DFT results

PBEsol gives tantalum substituting for uranium (Ta_{U}) in Ba₂UMnO₆ (Fm3̄m, no. 225) (site fraction 1/4) (remark: doubtful) a ΔE_sub of 0.60 eV.
r2SCAN predicts that the (001) surface of Au5Ag2 (C2/c) (3.7 Å film) has a surface formation energy of 1.08 J m-2.
r2SCAN predicts that SrWF₅ (C2/c, no. 15) has a unit-cell edge length a of 9.345 Å, a unit cell dimension b of 6.770 Å and a unit-cell parameter c of 8.032 Å.
vdW-DF3-opt2 predicts that ordered Hf₀.₅Zr₀.₅IrSb (P4̄2m, no. 111) has a calculated VBM–CBM gap of 0.00 eV.
optB88-vdW gives the (010) surface of Cu2HfS3 (P21/m) (3.6 Å film) (remark: doubtful: it includes the strain energy of another functional's geometry) a surface formation energy of 0.50 J m-2.
r2SCAN predicts that a neutral barium-site vacancy (V_{Ba}) in BaSrBiF₂ (I4mm, no. 107) (25-atom supercell, elemental reference states) (remark: doubtful: it includes the strain energy of another functional's geometry) has a ΔEf of 4.07 eV.
PBEsol gives the (1 1 0) surface of BaScZn₂ (P4/mmm, no. 123) (t_film = 10.0 Å) a DOS near EF (about ±0.2 eV) of 0.848 states/eV per atom.
PBEsol predicts that gold substituting for cadmium (Au_{Cd}) in CdInPS (R3m, no. 160) (site fraction 1/7) (remark: doubtful) has a total magnetization of the cell of 0.141 μ_B and a largest atomic spin magnetic moment of 0.024 μ_B.